Relaxed structures from a DFT study of interstitial Mg at the threading edge (a-type) dislocation in AlN (P63mc)

They can include metastable forms and reference structures, such as a clean host or a free molecule. Learned potentials proposed many of the starting structures, and made any amorphous part.

The defect in the dipole's cell (Al340MgN340), relaxed in r2SCAN:
681
Lattice="26.4386 0 -0.0002 1.6211 26.9622 -0.0001 0 0 9.9566" pbc="T T T"
Al 20.707 13.592 0
Al 17.792 13.8 -0.001
Al 22.203 16.183 0.007
Al 19.317 16.455 0.004
Al 16.407 16.693 0.007
Al 13.466 16.873 0
Al 20.952 18.974 0.033
Al 18.031 19.347 0.035
Al 15.051 19.529 0.008
Al 16.814 22.147 0.004
Al 13.68 22.282 0.001
Al 18.715 24.698 0.006
Al 15.426 24.862 -0.001
Al 19.835 22.07 0.07
N 8.983 9.062 1.823
N 25.107 16.364 1.841
N 23.619 18.884 1.76
N 24.47 21.903 1.775
N 27.576 22.11 1.843
N 22.177 0.137 1.901
N 18.903 0.171 1.908
N 25.499 0.276 1.893
N 15.57 0.377 1.909
N 2.384 0.452 1.892
N 5.692 0.618 1.897
N 12.252 0.582 1.905
N 8.971 0.683 1.903
N 20.558 2.811 1.898
N 23.791 2.826 1.896
N 0.634 2.946 1.895
N 17.315 2.894 1.904
N 3.952 3.12 1.896
N 14.009 3.083 1.905
N 7.309 3.322 1.902
N 10.655 3.308 1.905
N 19.002 5.514 1.898
N 22.176 5.476 1.894
N 25.363 5.521 1.893
N 15.798 5.634 1.904
N 2.155 5.652 1.897
N 5.454 5.872 1.906
N 12.513 5.858 1.911
N 8.979 6.253 1.936
N 20.654 8.187 1.888
N 23.716 8.183 1.885
N 17.614 8.283 1.891
N 26.77 8.274 1.883
N 3.334 8.462 1.879
N 14.627 8.464 1.887
N 11.754 8.747 1.862
N 6.209 8.754 1.856
N 22.189 10.884 1.879
N 25.174 10.935 1.875
N 19.21 10.958 1.885
N 1.686 11.112 1.874
N 16.272 11.14 1.887
N 4.588 11.369 1.87
N 13.371 11.374 1.879
N 7.485 11.618 1.858
N 10.479 11.618 1.861
N 20.717 13.617 1.878
N 23.669 13.592 1.867
N 17.804 13.818 1.888
N 26.599 13.758 1.865
N 3.06 14.018 1.871
N 14.895 14.039 1.887
N 5.987 14.231 1.869
N 11.972 14.238 1.877
N 8.98 14.305 1.871
N 22.198 16.241 1.869
N 19.314 16.475 1.887
N 1.54 16.677 1.866
N 16.412 16.712 1.896
N 4.481 16.875 1.87
N 13.473 16.891 1.887
N 7.472 16.978 1.875
N 10.483 16.983 1.88
N 20.874 19.081 1.852
N 26.393 19.335 1.859
N 17.999 19.373 1.912
N 2.91 19.518 1.865
N 15.037 19.546 1.896
N 5.924 19.634 1.875
N 8.973 19.68 1.882
N 12.021 19.65 1.889
N 19.912 21.965 1.884
N 16.791 22.15 1.895
N 4.252 22.238 1.875
N 7.394 22.326 1.885
N 10.534 22.343 1.892
N 13.668 22.281 1.898
N 22.163 24.36 1.918
N 18.72 24.648 1.917
N 25.579 24.569 1.889
N 2.466 24.763 1.883
N 15.42 24.845 1.907
N 5.73 24.908 1.889
N 8.962 24.989 1.895
N 12.18 24.968 1.901
Al 25.115 18.105 2.448
Al 26.164 21.126 2.449
Al 18.925 1.989 2.48
Al 22.172 1.953 2.476
Al 25.457 2.069 2.474
Al 2.329 2.238 2.475
Al 15.625 2.173 2.484
Al 5.66 2.417 2.477
Al 12.297 2.383 2.483
Al 8.979 2.494 2.48
Al 20.58 4.613 2.48
Al 23.776 4.627 2.478
Al 0.567 4.736 2.478
Al 17.376 4.696 2.483
Al 3.844 4.904 2.481
Al 14.116 4.873 2.487
Al 7.209 5.11 2.501
Al 10.765 5.096 2.506
Al 19.102 7.312 2.486
Al 22.183 7.273 2.482
Al 25.272 7.316 2.481
Al 1.904 7.441 2.483
Al 16.05 7.429 2.489
Al 4.904 7.632 2.485
Al 13.06 7.623 2.491
Al 7.726 7.937 2.493
Al 10.235 7.931 2.495
Al 20.679 9.978 2.485
Al 23.696 9.972 2.481
Al 17.686 10.079 2.488
Al 26.701 10.066 2.479
Al 3.221 10.256 2.477
Al 14.742 10.265 2.486
Al 6.12 10.525 2.475
Al 11.843 10.522 2.48
Al 8.982 10.759 2.475
Al 19.208 12.742 2.488
Al 22.187 12.661 2.481
Al 25.176 12.715 2.474
Al 1.682 12.902 2.472
Al 16.284 12.938 2.488
Al 4.587 13.154 2.474
Al 13.374 13.162 2.484
Al 7.501 13.366 2.479
Al 10.461 13.367 2.482
Al 20.696 15.383 2.49
Al 23.683 15.352 2.473
Al 26.62 15.533 2.465
Al 17.797 15.61 2.497
Al 3.07 15.809 2.469
Al 14.89 15.832 2.491
Al 6.003 16.002 2.476
Al 11.956 16.011 2.486
Al 8.979 16.073 2.481
Al 22.18 17.98 2.485
Al 19.362 18.258 2.514
Al 1.501 18.47 2.461
Al 16.462 18.507 2.502
Al 4.45 18.657 2.47
Al 13.501 18.676 2.49
Al 7.461 18.757 2.476
Al 10.49 18.763 2.482
Al 23.642 20.5 2.475
Al 18.265 21.156 2.504
Al 2.739 21.297 2.458
Al 15.188 21.33 2.493
Al 5.847 21.417 2.468
Al 12.083 21.435 2.483
Al 8.968 21.465 2.476
Al 23.968 23.637 2.453
Al 20.326 23.685 2.503
Al 17.006 23.925 2.491
Al 27.31 23.876 2.453
Al 4.137 24.02 2.464
Al 7.364 24.114 2.472
Al 10.564 24.132 2.478
Al 13.767 24.068 2.484
Al 22.157 26.225 2.475
Al 18.809 26.434 2.49
Al 25.495 26.36 2.468
Al 2.386 26.543 2.468
Al 15.488 26.637 2.484
Al 5.692 26.698 2.471
Al 8.963 26.786 2.475
Al 12.211 26.766 2.48
Mg 21.081 20.76 3.002
N 23.109 20.654 4.148
N 7.695 7.846 4.345
N 10.267 7.84 4.347
N 8.982 10.728 4.332
N 23.676 15.354 4.347
N 22.111 17.99 4.349
N 25.046 18.15 4.319
N 1.48 18.452 4.348
N 18.921 2.006 4.392
N 22.173 1.97 4.388
N 25.457 2.092 4.383
N 15.625 2.193 4.395
N 2.328 2.265 4.384
N 5.663 2.443 4.391
N 12.293 2.409 4.397
N 8.978 2.517 4.394
N 20.581 4.623 4.385
N 23.776 4.64 4.382
N 17.379 4.708 4.389
N 0.563 4.754 4.381
N 3.838 4.925 4.386
N 14.121 4.891 4.393
N 7.221 5.141 4.396
N 10.747 5.129 4.399
N 19.107 7.308 4.378
N 22.183 7.273 4.376
N 25.267 7.317 4.373
N 1.889 7.435 4.369
N 16.065 7.419 4.378
N 4.872 7.609 4.363
N 13.092 7.596 4.37
N 20.677 9.968 4.373
N 23.697 9.966 4.368
N 17.681 10.062 4.376
N 26.705 10.057 4.366
N 3.225 10.239 4.364
N 14.737 10.242 4.375
N 6.123 10.497 4.354
N 11.839 10.492 4.36
N 19.196 12.722 4.374
N 22.185 12.652 4.365
N 25.182 12.708 4.359
N 1.693 12.888 4.361
N 16.268 12.913 4.378
N 4.601 13.133 4.36
N 13.359 13.139 4.371
N 7.509 13.346 4.353
N 10.453 13.346 4.357
N 20.677 15.361 4.365
N 26.617 15.534 4.351
N 17.778 15.58 4.385
N 3.079 15.79 4.358
N 14.875 15.809 4.38
N 6.009 15.988 4.36
N 11.945 15.994 4.37
N 8.978 16.06 4.363
N 19.315 18.216 4.4
N 16.442 18.486 4.39
N 4.442 18.647 4.361
N 13.49 18.664 4.382
N 7.457 18.751 4.368
N 10.484 18.756 4.374
N 18.222 21.148 4.401
N 26.014 21.101 4.36
N 2.695 21.296 4.368
N 15.177 21.332 4.398
N 5.833 21.421 4.373
N 12.079 21.438 4.386
N 8.963 21.469 4.379
N 20.368 23.639 4.416
N 23.935 23.647 4.376
N 17.011 23.941 4.407
N 27.289 23.876 4.371
N 4.128 24.034 4.376
N 7.361 24.129 4.381
N 10.564 24.146 4.387
N 13.767 24.084 4.395
N 22.149 26.241 4.396
N 18.814 26.439 4.402
N 25.49 26.38 4.384
N 2.382 26.566 4.381
N 5.692 26.722 4.384
N 15.486 26.662 4.397
N 8.964 26.806 4.388
N 12.21 26.787 4.393
Al 5.44 5.881 4.941
Al 12.527 5.864 4.946
Al 8.98 6.309 4.864
Al 8.982 9.003 4.945
Al 23.512 18.989 4.933
Al 26.362 19.3 4.941
Al 24.261 21.856 4.948
Al 18.895 0.195 4.968
Al 22.175 0.16 4.96
Al 25.497 0.3 4.96
Al 15.571 0.394 4.973
Al 2.382 0.478 4.962
Al 5.693 0.64 4.963
Al 12.251 0.603 4.97
Al 8.971 0.702 4.966
Al 20.557 2.828 4.966
Al 23.793 2.847 4.962
Al 17.313 2.915 4.967
Al 0.633 2.971 4.961
Al 3.95 3.146 4.96
Al 14.01 3.104 4.966
Al 7.309 3.347 4.957
Al 10.655 3.333 4.959
Al 19.006 5.522 4.967
Al 22.177 5.486 4.965
Al 25.36 5.534 4.961
Al 15.808 5.643 4.963
Al 2.145 5.665 4.957
Al 20.655 8.184 4.97
Al 23.715 8.182 4.967
Al 17.617 8.275 4.972
Al 26.766 8.271 4.965
Al 3.327 8.45 4.965
Al 14.633 8.448 4.972
Al 6.213 8.719 4.957
Al 11.751 8.711 4.961
Al 19.203 10.944 4.976
Al 22.188 10.877 4.971
Al 25.178 10.929 4.966
Al 1.694 11.099 4.964
Al 16.262 11.12 4.975
Al 4.601 11.346 4.963
Al 13.359 11.35 4.971
Al 7.496 11.589 4.963
Al 10.468 11.588 4.966
Al 20.707 13.603 4.977
Al 23.669 13.59 4.965
Al 17.788 13.794 4.981
Al 26.606 13.752 4.962
Al 3.077 13.996 4.96
Al 14.879 14.015 4.976
Al 6.001 14.21 4.964
Al 11.958 14.216 4.972
Al 8.981 14.288 4.966
Al 22.174 16.249 4.956
Al 25.089 16.384 4.957
Al 19.299 16.453 4.996
Al 1.548 16.654 4.955
Al 16.4 16.69 4.984
Al 4.488 16.857 4.962
Al 13.462 16.873 4.979
Al 7.474 16.966 4.967
Al 10.479 16.971 4.972
Al 17.984 19.356 4.99
Al 2.891 19.501 4.959
Al 15.031 19.535 4.989
Al 5.918 19.627 4.965
Al 12.017 19.644 4.978
Al 8.97 19.676 4.971
Al 27.499 22.093 4.966
Al 4.229 22.242 4.962
Al 16.787 22.151 5.007
Al 7.388 22.333 4.967
Al 10.532 22.348 4.973
Al 13.665 22.286 4.983
Al 22.13 24.395 4.962
Al 18.739 24.627 4.988
Al 25.56 24.58 4.952
Al 2.453 24.777 4.958
Al 5.727 24.925 4.962
Al 15.423 24.863 4.98
Al 8.962 25.004 4.967
Al 12.18 24.984 4.973
Al 20.79 19.15 5.096
Al 19.926 21.798 5.127
N 11.754 8.747 6.84
N 6.209 8.754 6.835
N 8.983 9.062 6.801
N 4.588 11.369 6.848
N 7.485 11.618 6.836
N 10.479 11.618 6.84
N 23.672 13.588 6.841
N 26.594 13.769 6.846
N 3.06 14.019 6.849
N 5.987 14.231 6.847
N 8.98 14.305 6.849
N 22.201 16.211 6.815
N 25.09 16.396 6.831
N 1.539 16.677 6.844
N 4.479 16.874 6.848
N 23.573 18.986 6.792
N 26.381 19.318 6.818
N 2.896 19.512 6.843
N 22.173 0.137 6.878
N 18.902 0.181 6.886
N 25.489 0.263 6.873
N 2.377 0.443 6.871
N 15.568 0.381 6.885
N 5.69 0.615 6.876
N 12.252 0.58 6.885
N 8.97 0.682 6.881
N 20.559 2.813 6.877
N 23.791 2.825 6.874
N 0.632 2.942 6.873
N 17.314 2.897 6.882
N 3.95 3.117 6.875
N 14.008 3.084 6.883
N 7.308 3.321 6.88
N 10.655 3.308 6.884
N 19.002 5.515 6.876
N 22.177 5.476 6.872
N 25.363 5.52 6.871
N 15.798 5.636 6.882
N 2.154 5.651 6.875
N 5.453 5.871 6.884
N 12.513 5.858 6.889
N 8.979 6.253 6.914
N 20.654 8.187 6.866
N 23.716 8.183 6.863
N 17.614 8.284 6.869
N 26.77 8.274 6.861
N 3.333 8.463 6.857
N 14.627 8.466 6.866
N 22.189 10.883 6.857
N 25.175 10.935 6.852
N 19.21 10.958 6.863
N 1.684 11.115 6.853
N 16.274 11.144 6.866
N 13.372 11.375 6.857
N 20.716 13.615 6.856
N 17.809 13.828 6.871
N 14.897 14.041 6.865
N 11.972 14.238 6.856
N 19.337 16.508 6.884
N 16.418 16.717 6.873
N 13.475 16.891 6.866
N 7.471 16.978 6.853
N 10.484 16.983 6.859
N 18.025 19.379 6.881
N 15.048 19.543 6.878
N 5.918 19.632 6.854
N 12.024 19.649 6.869
N 8.972 19.68 6.861
N 24.134 21.796 6.857
N 19.94 21.966 6.949
N 16.816 22.136 6.907
N 27.457 22.066 6.859
N 4.218 22.228 6.859
N 7.385 22.323 6.865
N 10.534 22.341 6.872
N 13.674 22.278 6.882
N 22.139 24.385 6.89
N 25.541 24.53 6.867
N 2.444 24.741 6.864
N 18.724 24.656 6.896
N 15.425 24.841 6.888
N 5.722 24.902 6.868
N 8.96 24.986 6.874
N 12.181 24.967 6.88
N 20.974 19.18 6.953
Al 23.685 15.346 7.445
Al 26.609 15.552 7.442
Al 3.067 15.81 7.448
Al 22.204 17.926 7.429
Al 25.063 18.17 7.415
Al 1.477 18.471 7.438
Al 4.44 18.658 7.447
Al 25.925 21.062 7.405
Al 2.677 21.286 7.433
Al 5.83 21.415 7.446
Al 23.886 23.609 7.427
Al 20.337 23.661 7.45
Al 27.273 23.847 7.435
Al 4.124 24.012 7.443
Al 22.149 26.231 7.449
Al 25.479 26.338 7.444
Al 2.376 26.529 7.446
Al 5.688 26.693 7.449
Al 18.924 1.994 7.457
Al 22.173 1.952 7.453
Al 25.453 2.061 7.452
Al 2.325 2.233 7.453
Al 15.623 2.175 7.46
Al 5.659 2.415 7.455
Al 12.297 2.383 7.461
Al 8.978 2.493 7.458
Al 20.58 4.614 7.458
Al 23.777 4.626 7.456
Al 0.566 4.733 7.456
Al 17.375 4.698 7.461
Al 3.843 4.902 7.459
Al 14.115 4.874 7.465
Al 7.208 5.109 7.479
Al 10.765 5.096 7.484
Al 19.102 7.312 7.464
Al 22.183 7.273 7.46
Al 25.272 7.316 7.459
Al 1.903 7.44 7.461
Al 16.05 7.431 7.467
Al 4.903 7.632 7.463
Al 13.061 7.624 7.469
Al 7.726 7.937 7.472
Al 10.236 7.932 7.473
Al 20.679 9.978 7.463
Al 23.696 9.972 7.458
Al 17.686 10.08 7.466
Al 26.701 10.066 7.456
Al 3.22 10.257 7.455
Al 14.743 10.267 7.464
Al 6.119 10.525 7.453
Al 11.844 10.523 7.458
Al 8.982 10.759 7.453
Al 19.209 12.743 7.466
Al 22.188 12.661 7.457
Al 25.177 12.715 7.451
Al 1.679 12.907 7.45
Al 16.288 12.944 7.466
Al 4.587 13.154 7.452
Al 13.376 13.164 7.462
Al 7.501 13.366 7.457
Al 10.462 13.367 7.46
Al 20.702 15.381 7.465
Al 17.812 15.63 7.471
Al 14.897 15.835 7.467
Al 6.001 16.003 7.454
Al 11.958 16.011 7.464
Al 8.979 16.073 7.459
Al 19.427 18.327 7.483
Al 16.491 18.513 7.473
Al 13.509 18.676 7.467
Al 7.457 18.758 7.454
Al 10.491 18.763 7.461
Al 22.716 20.518 7.451
Al 18.368 21.154 7.469
Al 15.206 21.327 7.467
Al 12.087 21.434 7.462
Al 8.964 21.464 7.455
Al 17.025 23.92 7.459
Al 7.36 24.112 7.45
Al 10.564 24.131 7.457
Al 13.771 24.066 7.462
Al 18.809 26.438 7.454
Al 15.49 26.635 7.46
Al 8.962 26.784 7.454
Al 12.212 26.765 7.458
N 1.89 7.434 9.347
N 4.872 7.608 9.341
N 13.092 7.598 9.348
N 7.695 7.846 9.323
N 10.267 7.84 9.325
N 23.699 9.963 9.346
N 26.708 10.053 9.343
N 3.227 10.238 9.342
N 6.124 10.497 9.333
N 11.84 10.493 9.339
N 8.982 10.729 9.31
N 22.187 12.645 9.343
N 25.191 12.696 9.336
N 1.696 12.886 9.338
N 4.602 13.133 9.338
N 13.361 13.141 9.35
N 7.51 13.346 9.331
N 10.454 13.347 9.335
N 20.689 15.349 9.346
N 23.696 15.32 9.324
N 26.626 15.531 9.325
N 3.081 15.79 9.337
N 6.011 15.988 9.338
N 11.948 15.995 9.348
N 8.98 16.061 9.342
N 22.206 17.87 9.292
N 25.072 18.145 9.288
N 1.481 18.455 9.331
N 4.443 18.648 9.339
N 7.459 18.752 9.346
N 22.794 20.618 9.342
N 25.944 21.075 9.313
N 2.679 21.291 9.338
N 5.83 21.42 9.349
N 27.274 23.874 9.349
N 18.922 2.015 9.371
N 22.175 1.974 9.366
N 25.456 2.09 9.36
N 15.621 2.203 9.372
N 2.327 2.264 9.362
N 5.663 2.442 9.369
N 12.293 2.409 9.375
N 8.978 2.516 9.373
N 20.582 4.625 9.363
N 23.777 4.64 9.36
N 17.379 4.711 9.367
N 0.564 4.753 9.359
N 3.839 4.924 9.364
N 14.119 4.894 9.371
N 7.221 5.141 9.374
N 10.747 5.13 9.377
N 19.107 7.309 9.356
N 22.184 7.273 9.354
N 25.268 7.316 9.351
N 16.064 7.42 9.356
N 20.676 9.967 9.351
N 17.68 10.062 9.354
N 14.737 10.245 9.353
N 19.195 12.72 9.352
N 16.271 12.919 9.356
N 17.791 15.596 9.359
N 14.882 15.813 9.358
N 19.386 18.262 9.365
N 16.485 18.495 9.37
N 13.506 18.664 9.36
N 10.49 18.757 9.352
N 18.35 21.136 9.395
N 15.211 21.325 9.374
N 12.09 21.437 9.364
N 8.965 21.468 9.356
N 23.903 23.645 9.354
N 20.363 23.73 9.394
N 17.029 23.941 9.383
N 4.124 24.033 9.354
N 7.361 24.128 9.359
N 10.566 24.144 9.365
N 13.774 24.08 9.373
N 22.151 26.255 9.377
N 25.485 26.374 9.359
N 18.809 26.475 9.374
N 2.379 26.562 9.357
N 5.691 26.72 9.361
N 15.489 26.661 9.376
N 8.964 26.805 9.366
N 12.211 26.785 9.371
Al 8.98 6.309 9.842
Al 24.203 21.824 9.839
Al 18.899 0.208 9.946
Al 22.178 0.166 9.938
Al 25.495 0.298 9.936
Al 2.381 0.476 9.939
Al 5.692 0.639 9.941
Al 12.252 0.603 9.948
Al 8.972 0.7 9.944
Al 20.559 2.831 9.944
Al 23.794 2.848 9.94
Al 17.313 2.919 9.945
Al 0.633 2.97 9.939
Al 3.95 3.145 9.938
Al 14.008 3.109 9.945
Al 7.309 3.347 9.935
Al 10.655 3.333 9.937
Al 19.006 5.523 9.945
Al 22.178 5.487 9.943
Al 25.36 5.533 9.94
Al 15.808 5.645 9.941
Al 2.145 5.664 9.935
Al 5.44 5.88 9.919
Al 12.526 5.866 9.924
Al 20.655 8.184 9.948
Al 23.716 8.181 9.945
Al 26.768 8.269 9.943
Al 3.328 8.449 9.943
Al 6.213 8.719 9.935
Al 11.75 8.712 9.94
Al 8.983 9.003 9.923
Al 22.188 10.872 9.95
Al 25.182 10.922 9.945
Al 1.695 11.097 9.942
Al 4.601 11.346 9.941
Al 13.36 11.351 9.949
Al 7.497 11.589 9.941
Al 10.468 11.588 9.944
Al 23.679 13.569 9.946
Al 26.609 13.748 9.936
Al 3.078 13.996 9.938
Al 6.002 14.21 9.942
Al 8.981 14.289 9.944
Al 25.097 16.376 9.919
Al 1.55 16.655 9.931
Al 4.49 16.858 9.939
Al 7.476 16.967 9.944
Al 10.481 16.971 9.95
Al 23.538 18.961 9.863
Al 26.362 19.304 9.913
Al 2.893 19.503 9.933
Al 5.919 19.628 9.942
Al 8.973 19.676 9.948
Al 27.47 22.082 9.896
Al 4.222 22.24 9.932
Al 7.388 22.332 9.943
Al 10.538 22.347 9.95
Al 22.151 24.42 9.946
Al 25.55 24.573 9.929
Al 2.448 24.774 9.933
Al 5.725 24.924 9.94
Al 8.963 25.002 9.945
Al 15.565 0.411 9.952
Al 17.616 8.275 9.951
Al 14.633 8.45 9.95
Al 19.202 10.942 9.954
Al 16.263 11.123 9.952
Al 14.881 14.017 9.955
Al 11.959 14.217 9.95
Al 12.026 19.642 9.955
Al 12.183 24.981 9.95
